* amorphous InGaZnO₄, O atom (bonded to 1 In and 2 Ga; 2.30 Å from the defect) at interstitial H (charge +1; as a hydroxyl; nearest metals Ga at 2.4 Å, Zn at 2.5 Å, Zn at 2.7 Å, Zn at 2.8 Å and Ga at 2.9 Å): r2SCAN (remark: such values missed their lab check; a learned potential made the glass; includes a lasting rearrangement of the glass) ¹⁷O quadrupolar coupling constant C_Q 5.09 MHz, asymmetry parameter η of the electric field gradient tensor 0.10